Calculated properties

Compound & Space group & Case & Functional & Result \\
\hline
tetragonal NbPb$_{2}$AlO$_{6}$ & I4mm, No. 107 & Amm2 atomic arrangement with 100% mixed pairs & PBE & crystal density 8.440 g/cc; length of lattice vector a 5.596 Å; cell parameter along the c axis 7.919 Å \\
trigonal Ge$_{2}$Si & P3m1, No. 156 & under uniaxial strain of -1.5% in the [11$\bar{2}$0] direction & Tersoff (force field) & mean atomic volume 21.5 Å³/atom \\